Relaxed structures from a DFT study of interstitial O near the interface of amorphous HfO2 on amorphous InGa3Zn2O8

They can include metastable forms and reference structures, such as a clean host or a free molecule. Learned potentials proposed many of the starting structures, and made any amorphous part.

A periodic cell (Ga30Hf40In10O161Zn20), relaxed in r2SCAN:
261
Lattice="11 0 0 0 11 0 0 0 25.96" pbc="T T T"
O 6.218 8.476 0.025
Ga 0.862 4.823 0.167
O 0.718 1.312 0.342
Ga 1.786 9.383 0.544
O 4.252 10.998 0.656
O 4.503 5.742 0.761
In 9.838 2.24 0.927
O 10.325 5.863 0.918
O 0.41 8.169 0.878
O 3.409 8.456 0.905
Zn 4.748 1.881 0.961
O 7.744 9.936 1.319
O 8.435 3.67 1.415
Zn 7.311 0.853 1.693
O 1.827 5.498 1.672
O 7.142 5.948 1.769
Zn 7.048 8.014 1.772
In 9.816 9.76 1.819
O 1.06 10.403 1.957
Ga 1.416 1.313 2.147
Zn 5.706 4.588 2.076
Ga 4.477 9.777 2.077
O 3.142 2.064 2.182
O 6.074 2.601 2.245
Ga 0.49 6.769 2.251
O 9.322 0.85 2.445
O 0.486 3.003 2.357
O 9.002 7.767 2.435
In 3.452 6.779 2.457
Zn 2.662 3.879 2.683
Ga 8.821 5.765 2.675
O 8.685 3.84 2.875
O 5.199 8.098 2.876
O 5.784 0.047 2.951
O 1.686 7.863 3.145
O 4.246 4.937 3.4
O 10.576 5.775 3.54
O 3.35 10.197 3.486
Zn 4.073 1.053 3.69
Zn 7.31 2.729 3.749
Ga 1.518 9.678 3.733
Ga 0.173 4.062 3.87
O 10.283 9.684 3.991
O 1.162 0.783 4.076
In 10.066 0.833 4.479
O 1.903 4.264 4.534
O 8.19 6.135 4.45
Ga 6.703 10.656 4.469
In 9.021 8.057 4.578
Ga 5.397 7.882 4.727
O 7.049 8.903 4.745
O 7.975 1.012 4.915
O 3.429 6.92 4.886
O 10.235 2.981 5.03
O 6.525 3.595 5.216
Ga 3.458 5.069 5.171
O 3.673 1.976 5.275
Ga 7.174 5.218 5.618
O 1.608 9.34 5.594
O 5.822 6.436 5.748
O 5.84 0.268 5.973
In 1.885 1.265 6.02
Ga 2.731 8.039 6.145
Zn 4.984 2.919 6.26
O 4.542 8.713 6.355
O 9.738 7.952 6.515
O 10.789 0.354 6.551
Zn 0.024 9.358 6.711
Ga 7.419 1.132 6.77
Ga 10.422 3.425 6.799
O 3.99 4.546 6.875
Ga 4.719 10.403 7.116
O 1.03 2.672 7.319
O 7.919 5.214 7.329
O 10.524 5.174 7.283
O 3.012 0.039 7.403
Zn 5.629 7.275 7.435
O 6.279 2.323 7.607
O 9.058 2.342 7.558
Ga 9.112 6.635 7.638
O 2.014 7.449 7.728
O 8.292 10.779 7.769
Ga 9.901 0.665 8.197
O 7.388 7.671 8.225
Zn 0.92 5.887 8.285
O 5.764 10.416 8.612
In 7.664 3.614 8.695
O 0.392 9.837 8.673
Ga 4.17 4.68 8.807
O 4.53 6.675 8.902
Ga 7.434 9.439 8.852
Ga 2.192 10.353 8.911
Zn 1.755 2.669 9.023
Zn 5.452 1.53 9.203
O 3.752 2.869 9.153
O 10.198 6.91 9.225
Ga 2.839 7.406 9.461
O 5.98 4.63 9.601
O 2.361 5.471 9.605
O 3.455 9.193 9.581
O 1.938 0.791 9.98
O 9.902 1.024 10.031
Ga 10.71 8.702 10.017
O 7.169 2.05 10.098
O 8.934 9.35 10.122
In 6.316 6.649 10.191
O 8.857 4.166 10.451
O 6.416 8.842 10.483
O 1.334 7.846 10.606
Ga 9.551 5.876 10.688
Ga 4.857 9.892 10.688
O 4.83 0.712 10.805
O 1.127 3.156 10.764
Ga 8.304 0.929 11.014
Zn 0.475 0.451 11.14
In 3.299 2.007 11.214
O 8.143 6.87 11.179
Ga 1.841 4.815 11.425
Zn 7.224 3.469 11.562
O 3.544 4.036 11.685
O 10.971 5.333 11.696
Ga 7.946 8.811 11.684
O 5.076 6.693 11.874
O 0.072 9.607 11.851
In 10.268 3.148 12.02
O 7.681 10.681 12.208
O 4.509 9.369 12.398
O 8.351 2.099 12.503
Ga 4.738 5.069 12.529
Ga 1.134 8.046 12.497
O 10.972 1.293 12.818
O 2.107 6.327 12.819
O 2.803 0.937 12.927
O 6.245 4.138 12.98
Zn 5.694 8.064 13.197
O 1.284 3.726 13.331
O 10.588 7.414 13.411
O 7.596 8.247 13.38
Zn 10.368 10.407 13.465
Zn 3.451 10.224 13.641
O 9.705 4.197 13.812
Hf 0.245 5.523 13.878
Hf 7.409 0.801 14.082
Hf 1.555 1.941 14.099
O 2.105 8.62 14.058
O 4.3 5.239 14.376
Zn 8.924 7.456 14.533
O 5.724 2.022 14.695
Hf 3.18 6.923 14.706
O 8.919 10.667 14.725
Hf 5.745 4.014 15.044
O 4.92 7.939 14.97
O 0.54 10.799 15.04
O 8.461 2.13 15.328
O 6.122 10.607 15.258
O 1.664 5.667 15.363
O 3.027 2.433 15.493
O 3.3 10.569 15.536
O 7.338 5.052 15.597
O 10.076 5.943 15.621
O 0.387 2.203 15.749
Hf 9.144 4.074 15.813
Hf 9.941 0.844 16.092
Hf 4.605 0.979 16.104
Hf 1.559 9.455 16.149
O 7.953 7.866 16.154
Hf 6.17 8.854 16.418
O 2.703 7.668 16.596
O 10.998 8.099 16.697
O 5.408 3.939 17.027
Hf 1.835 2.982 17.148
O 10.972 4.116 17.06
Hf 0.7 6.202 17.087
O 5.485 7.175 17.546
O 10.131 10.369 17.475
O 5.958 1.195 17.594
O 8.448 4.264 17.727
Hf 9.141 8.479 17.733
Hf 6.86 5.621 17.8
O 9.525 1.825 17.861
O 3.507 1.861 17.881
O 4.945 9.705 17.912
O 7.502 9.691 17.883
O 2.143 10.075 17.895
O 2.204 4.818 18.008
Hf 3.693 8.068 18.427
O 1.056 1.756 18.545
O 8.246 6.838 18.683
Hf 5.287 2.827 18.788
Hf 10.067 3.641 18.896
O 10.762 5.757 18.908
O 1.666 7.495 18.977
Hf 10.076 0.4 19.229
Hf 6.42 10.925 19.203
Hf 2.693 0.476 19.303
O 6.102 4.75 19.422
O 10.145 8.429 19.534
O 3.859 6.455 19.679
O 6.935 2.08 19.766
Hf 1.797 5.603 19.921
O 4.649 0.917 19.975
O 3.265 9.41 20.078
O 8.371 10.787 20.104
O 0.776 10.787 20.185
O 0.754 3.872 20.295
O 8.89 4.527 20.291
O 9.87 2.069 20.413
O 4.207 3.427 20.427
Hf 9.473 6.505 20.456
Hf 0.979 8.76 20.504
O 6.143 9.718 20.903
O 2.394 1.576 21.108
Hf 7.62 3.247 21.249
Hf 4.769 5.311 21.177
O 0.426 6.772 21.263
O 8.047 7.656 21.326
Hf 0.579 2.233 21.476
O 2.68 5.564 21.741
Hf 8.098 9.602 21.79
Hf 4.381 9.014 21.855
O 10.28 9.423 21.919
Hf 4.23 1.987 21.981
O 6.665 4.889 21.985
O 5.302 7.15 22.042
O 2.3 8.416 22.125
O 6.248 2.111 22.473
O 9.163 5.749 22.526
O 4.236 10.933 22.498
O 8.766 2.741 22.839
O 4.279 3.954 22.902
Hf 7.246 6.657 22.998
O 0.562 3.445 23.052
Hf 1.658 6.742 23.069
O 0.444 0.916 23.204
O 8.673 10.748 23.441
O 7.17 8.711 23.473
Hf 10.673 10.13 23.714
Hf 9.727 4.292 23.765
O 3.22 1.7 23.988
O 0.383 8.197 23.97
O 4.263 8.889 24.002
Hf 7.106 2.171 24.352
O 3.123 6.333 24.402
O 0.32 5.765 24.471
O 5.827 5.945 24.528
Hf 3.944 10.823 24.536
Hf 1.336 2.166 24.607
O 6.05 0.292 24.659
O 8.013 3.953 24.844
Hf 4.184 4.473 24.781
O 8.418 6.7 24.817
O 1.923 10.293 24.932
Hf 7.512 9.959 25.128
O 5.463 2.984 25.413
O 10.718 3.458 25.431
Hf 10.205 7.336 25.361
Hf 4.644 7.435 25.366
O 2.359 3.813 25.464
O 9.605 9.419 25.454
O 8.197 1.175 25.797
Zn 7.359 5.396 25.901

A periodic cell (Ga30Hf40In10O161Zn20), relaxed in r2SCAN:
261
Lattice="11 0 0 0 11 0 0 0 25.96" pbc="T T T"
O 6.217 8.476 0.025
Ga 0.862 4.823 0.166
O 0.717 1.312 0.342
Ga 1.786 9.383 0.543
O 4.252 10.998 0.656
O 4.503 5.742 0.761
In 9.838 2.24 0.927
O 10.325 5.863 0.917
O 0.41 8.169 0.878
O 3.409 8.456 0.905
Zn 4.749 1.881 0.961
O 7.744 9.935 1.319
O 8.435 3.67 1.415
Zn 7.312 0.853 1.693
O 1.827 5.498 1.671
O 7.142 5.948 1.769
Zn 7.048 8.014 1.772
In 9.816 9.759 1.819
O 1.06 10.403 1.957
Ga 1.416 1.313 2.147
Zn 5.705 4.588 2.076
Ga 4.476 9.777 2.077
O 3.142 2.064 2.181
O 6.073 2.601 2.245
Ga 0.489 6.769 2.251
O 9.322 0.85 2.445
O 0.486 3.003 2.357
O 9.002 7.766 2.435
In 3.451 6.779 2.457
Zn 2.663 3.879 2.683
Ga 8.82 5.765 2.676
O 8.685 3.84 2.876
O 5.199 8.098 2.876
O 5.784 0.047 2.951
O 1.686 7.863 3.145
O 4.246 4.937 3.4
O 10.575 5.775 3.54
O 3.35 10.197 3.486
Zn 4.072 1.053 3.689
Zn 7.309 2.729 3.749
Ga 1.518 9.677 3.733
Ga 0.173 4.062 3.869
O 10.282 9.684 3.99
O 1.162 0.783 4.076
In 10.065 0.833 4.479
O 1.902 4.264 4.533
O 8.19 6.135 4.451
Ga 6.703 10.656 4.469
In 9.021 8.058 4.578
Ga 5.397 7.882 4.727
O 7.048 8.903 4.745
O 7.974 1.011 4.915
O 3.429 6.92 4.886
O 10.235 2.981 5.03
O 6.525 3.595 5.216
Ga 3.457 5.07 5.171
O 3.672 1.977 5.274
Ga 7.173 5.218 5.618
O 1.607 9.339 5.593
O 5.821 6.436 5.748
O 5.839 0.268 5.972
In 1.884 1.267 6.02
Ga 2.73 8.039 6.145
Zn 4.983 2.919 6.26
O 4.541 8.713 6.355
O 9.737 7.952 6.515
O 10.788 0.354 6.551
Zn 0.023 9.359 6.71
Ga 7.418 1.132 6.77
Ga 10.421 3.425 6.799
O 3.99 4.546 6.874
Ga 4.718 10.403 7.116
O 1.029 2.673 7.319
O 7.918 5.214 7.329
O 10.523 5.174 7.282
O 3.011 0.04 7.402
Zn 5.628 7.275 7.435
O 6.278 2.323 7.608
O 9.057 2.342 7.558
Ga 9.111 6.636 7.639
O 2.013 7.449 7.728
O 8.291 10.779 7.769
Ga 9.9 0.665 8.197
O 7.387 7.671 8.225
Zn 0.919 5.886 8.285
O 5.763 10.416 8.612
In 7.663 3.614 8.696
O 0.391 9.836 8.673
Ga 4.17 4.68 8.807
O 4.529 6.675 8.902
Ga 7.433 9.439 8.852
Ga 2.191 10.354 8.91
Zn 1.754 2.669 9.022
Zn 5.451 1.529 9.204
O 3.752 2.869 9.153
O 10.197 6.91 9.225
Ga 2.838 7.406 9.461
O 5.979 4.63 9.6
O 2.36 5.471 9.604
O 3.453 9.193 9.579
O 1.937 0.791 9.979
O 9.901 1.024 10.031
Ga 10.709 8.702 10.017
O 7.168 2.05 10.099
O 8.933 9.35 10.122
In 6.315 6.649 10.191
O 8.856 4.166 10.451
O 6.415 8.842 10.483
O 1.333 7.846 10.606
Ga 9.55 5.876 10.689
Ga 4.855 9.891 10.688
O 4.829 0.712 10.804
O 1.126 3.156 10.764
Ga 8.304 0.929 11.014
Zn 0.475 0.45 11.14
In 3.298 2.007 11.214
O 8.142 6.87 11.179
Ga 1.841 4.815 11.425
Zn 7.223 3.469 11.562
O 3.543 4.036 11.686
O 10.97 5.333 11.696
Ga 7.945 8.811 11.684
O 5.075 6.693 11.874
O 0.071 9.607 11.851
In 10.268 3.148 12.02
O 7.68 10.681 12.208
O 4.506 9.367 12.397
O 8.35 2.098 12.503
Ga 4.737 5.068 12.529
Ga 1.133 8.045 12.497
O 10.972 1.292 12.817
O 2.107 6.327 12.819
O 2.802 0.937 12.927
O 6.244 4.137 12.98
Zn 5.692 8.064 13.196
O 1.283 3.725 13.331
O 10.587 7.413 13.411
O 7.595 8.247 13.38
Zn 10.367 10.407 13.464
Zn 3.45 10.223 13.64
O 9.704 4.197 13.812
Hf 0.245 5.523 13.878
Hf 7.409 0.801 14.082
Hf 1.554 1.94 14.099
O 2.103 8.62 14.058
O 4.3 5.238 14.376
Zn 8.923 7.455 14.532
O 5.723 2.022 14.695
Hf 3.179 6.922 14.706
O 8.918 10.667 14.725
Hf 5.745 4.014 15.044
O 4.92 7.939 14.97
O 0.54 10.8 15.039
O 8.461 2.129 15.329
O 6.122 10.606 15.258
O 1.664 5.667 15.363
O 3.026 2.432 15.493
O 3.3 10.568 15.535
O 7.338 5.052 15.597
O 10.077 5.943 15.621
O 0.386 2.204 15.748
Hf 9.144 4.074 15.813
Hf 9.94 0.844 16.092
Hf 4.604 0.978 16.104
Hf 1.558 9.455 16.149
O 7.953 7.865 16.154
Hf 6.17 8.854 16.418
O 2.703 7.668 16.596
O 10.998 8.099 16.697
O 5.408 3.94 17.027
Hf 1.834 2.982 17.148
O 10.972 4.116 17.061
Hf 0.7 6.202 17.087
O 5.485 7.176 17.546
O 10.132 10.368 17.474
O 5.958 1.195 17.593
O 8.448 4.264 17.727
Hf 9.141 8.478 17.732
Hf 6.86 5.621 17.799
O 9.525 1.824 17.861
O 3.507 1.861 17.881
O 4.944 9.705 17.91
O 7.503 9.691 17.882
O 2.143 10.074 17.894
O 2.204 4.818 18.007
Hf 3.693 8.068 18.427
O 1.056 1.756 18.544
O 8.246 6.838 18.683
Hf 5.287 2.827 18.788
Hf 10.067 3.641 18.897
O 10.762 5.757 18.908
O 1.666 7.495 18.977
Hf 10.076 0.399 19.229
Hf 6.42 10.925 19.202
Hf 2.694 0.476 19.302
O 6.102 4.75 19.422
O 10.145 8.429 19.534
O 3.859 6.455 19.679
O 6.935 2.08 19.766
Hf 1.797 5.603 19.921
O 4.65 0.917 19.974
O 3.265 9.411 20.078
O 8.371 10.787 20.104
O 0.776 10.787 20.185
O 0.754 3.872 20.295
O 8.891 4.527 20.291
O 9.871 2.068 20.413
O 4.207 3.426 20.427
Hf 9.473 6.505 20.456
Hf 0.979 8.76 20.504
O 6.143 9.718 20.902
O 2.395 1.575 21.108
Hf 7.62 3.247 21.249
Hf 4.769 5.311 21.177
O 0.426 6.772 21.263
O 8.047 7.656 21.326
Hf 0.58 2.233 21.476
O 2.68 5.564 21.741
Hf 8.097 9.602 21.789
Hf 4.381 9.014 21.855
O 10.28 9.423 21.919
Hf 4.23 1.987 21.981
O 6.665 4.889 21.985
O 5.301 7.15 22.042
O 2.3 8.416 22.125
O 6.248 2.111 22.473
O 9.163 5.75 22.527
O 4.237 10.933 22.498
O 8.766 2.741 22.838
O 4.28 3.954 22.901
Hf 7.246 6.657 22.998
O 0.563 3.444 23.052
Hf 1.658 6.742 23.069
O 0.444 0.916 23.204
O 8.672 10.747 23.44
O 7.169 8.711 23.473
Hf 10.672 10.13 23.714
Hf 9.728 4.291 23.764
O 3.221 1.7 23.987
O 0.383 8.197 23.97
O 4.262 8.889 24.001
Hf 7.106 2.171 24.352
O 3.123 6.332 24.402
O 0.32 5.764 24.47
O 5.827 5.944 24.528
Hf 3.944 10.823 24.536
Hf 1.336 2.166 24.607
O 6.05 0.292 24.659
O 8.014 3.954 24.843
Hf 4.185 4.473 24.781
O 8.418 6.701 24.817
O 1.924 10.294 24.932
Hf 7.512 9.958 25.128
O 5.463 2.984 25.413
O 10.719 3.458 25.431
Hf 10.206 7.336 25.36
Hf 4.643 7.435 25.366
O 2.359 3.813 25.464
O 9.605 9.419 25.454
O 8.197 1.175 25.797
Zn 7.359 5.396 25.901

A periodic cell (Ga30Hf40In10O161Zn20, charge +1, net moment 1 μB), relaxed in r2SCAN:
261
Lattice="11 0 0 0 11 0 0 0 25.96" pbc="T T T"
O 6.221 8.453 0.013
Ga 0.846 4.812 0.172
O 0.807 1.302 0.34
Ga 1.776 9.382 0.541
O 4.264 0.009 0.661
O 4.509 5.759 0.769
In 9.897 2.086 0.867
O 10.271 5.868 0.947
O 0.411 8.15 0.884
O 3.404 8.462 0.91
Zn 4.771 1.891 0.969
O 7.731 9.931 1.308
O 8.586 3.671 1.526
Zn 7.306 0.817 1.669
O 1.82 5.484 1.664
O 7.182 5.922 1.733
Zn 7.024 8.024 1.771
In 9.81 9.748 1.825
O 1.053 10.399 1.961
O 6.241 2.643 2.121
Zn 5.702 4.63 2.057
Ga 4.474 9.785 2.071
Ga 1.454 1.311 2.17
O 3.183 2.071 2.209
Ga 0.503 6.752 2.254
O 0.472 2.971 2.369
O 9.312 0.844 2.453
In 3.454 6.791 2.454
O 8.977 7.806 2.456
Ga 8.847 5.864 2.649
Zn 2.696 3.89 2.676
O 8.644 3.836 2.857
O 5.211 8.111 2.87
O 5.774 0.093 2.972
O 1.681 7.846 3.155
O 4.274 4.947 3.392
O 10.574 5.731 3.525
O 3.345 10.172 3.485
Zn 4.024 1.008 3.745
Ga 1.504 9.664 3.739
Zn 7.223 2.584 3.79
Ga 0.231 4.045 3.892
O 10.286 9.686 3.993
O 1.183 0.777 4.085
O 8.192 6.146 4.422
In 10.081 0.831 4.491
O 1.946 4.287 4.52
Ga 6.685 10.646 4.484
In 9.006 8.081 4.611
Ga 5.383 7.876 4.732
O 7.036 8.901 4.751
O 7.972 1.002 4.917
O 3.45 6.936 4.872
O 10.237 2.986 5.024
O 6.506 3.606 5.165
Ga 3.503 5.086 5.174
O 3.664 1.978 5.299
Ga 7.188 5.213 5.595
O 1.612 9.332 5.594
O 5.828 6.423 5.736
O 5.836 0.267 5.984
In 1.884 1.241 6.053
Ga 2.741 8.04 6.154
Zn 4.982 2.917 6.28
O 4.552 8.704 6.364
O 10.799 0.345 6.548
O 9.749 7.944 6.522
Zn 0.042 9.342 6.733
Ga 7.425 1.11 6.797
Ga 10.417 3.42 6.806
O 4.01 4.555 6.873
Ga 4.727 10.388 7.14
O 1.028 2.671 7.32
O 7.929 5.197 7.301
O 10.529 5.17 7.283
O 3.017 0.017 7.413
Zn 5.644 7.246 7.436
O 6.292 2.328 7.597
O 9.059 2.324 7.554
Ga 9.114 6.625 7.646
O 2.016 7.449 7.728
O 8.313 10.754 7.758
Ga 9.915 0.648 8.206
O 7.4 7.657 8.218
Zn 0.918 5.885 8.297
O 5.792 10.425 8.614
In 7.673 3.615 8.697
O 0.391 9.842 8.678
Ga 4.172 4.681 8.819
O 4.535 6.67 8.901
Ga 7.444 9.424 8.856
Ga 2.197 10.346 8.932
Zn 1.754 2.674 9.026
O 3.756 2.866 9.139
Zn 5.453 1.541 9.205
O 10.203 6.906 9.227
Ga 2.846 7.403 9.465
O 5.987 4.629 9.595
O 2.364 5.47 9.605
O 3.472 9.188 9.578
O 1.936 0.793 9.981
O 9.902 1.021 10.033
Ga 10.711 8.703 10.026
O 7.171 2.049 10.092
O 8.935 9.346 10.123
In 6.314 6.643 10.204
O 8.858 4.167 10.447
O 6.418 8.833 10.48
O 1.341 7.853 10.603
Ga 9.552 5.876 10.694
Ga 4.866 9.89 10.699
O 4.827 0.711 10.797
O 1.129 3.155 10.766
Ga 8.303 0.928 11.014
Zn 0.477 0.455 11.149
In 3.299 2.006 11.216
O 8.144 6.87 11.182
Ga 1.843 4.813 11.432
Zn 7.225 3.469 11.563
O 3.55 4.036 11.671
O 10.972 5.33 11.695
Ga 7.945 8.81 11.689
O 0.072 9.608 11.849
O 5.067 6.695 11.877
In 10.268 3.146 12.022
O 7.675 10.681 12.205
O 4.518 9.371 12.405
O 8.35 2.099 12.5
Ga 4.734 5.068 12.53
Ga 1.136 8.046 12.498
O 10.972 1.294 12.824
O 2.107 6.327 12.816
O 2.803 0.937 12.928
O 6.244 4.14 12.979
Zn 5.694 8.059 13.203
O 1.289 3.729 13.328
O 10.587 7.415 13.406
O 7.596 8.247 13.383
Zn 10.363 10.403 13.465
Zn 3.45 10.223 13.642
O 9.706 4.195 13.811
Hf 0.243 5.525 13.876
Hf 7.405 0.802 14.082
Hf 1.558 1.945 14.1
O 2.105 8.621 14.058
O 4.293 5.236 14.374
Zn 8.923 7.456 14.534
O 5.722 2.023 14.695
Hf 3.178 6.923 14.705
O 8.912 10.668 14.725
Hf 5.737 4.014 15.042
O 4.918 7.938 14.974
O 0.528 10.789 15.04
O 8.461 2.132 15.327
O 6.116 10.609 15.259
O 1.661 5.668 15.361
O 3.032 2.442 15.492
O 3.292 10.574 15.536
O 7.33 5.057 15.597
O 10.071 5.948 15.617
O 0.4 2.189 15.757
Hf 9.133 4.08 15.808
Hf 9.937 0.844 16.09
Hf 4.6 0.98 16.102
Hf 1.556 9.457 16.147
O 7.947 7.864 16.156
Hf 6.168 8.857 16.415
O 2.698 7.668 16.596
O 10.993 8.102 16.697
O 5.404 3.948 17.027
Hf 1.833 2.984 17.147
O 10.965 4.116 17.052
Hf 0.693 6.205 17.078
O 5.48 7.183 17.55
O 10.125 10.374 17.48
O 5.954 1.203 17.594
O 8.443 4.268 17.726
Hf 9.138 8.484 17.729
Hf 6.855 5.628 17.793
O 9.522 1.829 17.862
O 3.499 1.861 17.882
O 4.941 9.713 17.912
O 7.499 9.697 17.88
O 2.139 10.077 17.897
O 2.196 4.819 18.007
Hf 3.689 8.074 18.421
O 1.048 1.771 18.562
O 8.245 6.841 18.683
Hf 5.283 2.835 18.781
Hf 10.061 3.644 18.888
O 10.76 5.758 18.904
O 1.662 7.499 18.978
Hf 10.074 0.409 19.228
Hf 6.413 10.927 19.191
Hf 2.682 0.482 19.3
O 6.095 4.757 19.419
O 10.142 8.428 19.533
O 3.852 6.457 19.673
O 6.925 2.088 19.774
Hf 1.794 5.608 19.913
O 4.64 0.922 19.98
O 3.26 9.412 20.082
O 8.365 10.794 20.099
O 0.772 10.79 20.184
O 0.744 3.883 20.307
O 8.884 4.53 20.287
O 9.853 2.076 20.428
O 4.192 3.432 20.415
Hf 9.473 6.504 20.441
Hf 0.976 8.764 20.497
O 6.139 9.719 20.894
O 2.383 1.577 21.12
Hf 7.624 3.248 21.246
Hf 4.763 5.312 21.157
O 0.418 6.774 21.264
O 8.052 7.662 21.321
Hf 0.57 2.251 21.474
O 2.676 5.569 21.738
Hf 4.38 9.02 21.843
Hf 8.095 9.61 21.774
O 10.278 9.43 21.911
Hf 4.23 1.983 21.957
O 6.657 4.889 21.981
O 5.299 7.154 22.025
O 2.293 8.415 22.131
O 6.243 2.119 22.482
O 9.149 5.735 22.529
O 4.244 10.936 22.503
O 8.737 2.75 22.877
O 4.266 3.95 22.889
Hf 7.232 6.67 22.961
O 0.537 3.452 23.071
Hf 1.644 6.742 23.056
O 0.44 0.921 23.211
O 8.674 10.737 23.442
O 7.142 8.725 23.452
Hf 10.673 10.13 23.7
Hf 9.702 4.3 23.787
O 3.224 1.702 23.988
O 0.362 8.189 23.966
O 4.264 8.895 23.998
Hf 7.095 2.192 24.351
O 3.106 6.335 24.405
O 0.303 5.76 24.504
O 5.799 5.953 24.504
Hf 3.946 10.827 24.533
Hf 1.355 2.176 24.587
O 6.065 0.303 24.679
Hf 4.166 4.476 24.755
O 8.407 6.741 24.792
O 8.005 3.967 24.907
O 1.934 10.272 24.924
Hf 7.508 9.941 25.103
O 5.444 2.998 25.412
Hf 10.194 7.346 25.361
Hf 4.619 7.446 25.355
O 10.689 3.444 25.474
O 2.347 3.821 25.458
O 9.613 9.435 25.47
O 8.219 1.192 25.796
Zn 7.284 5.481 25.827
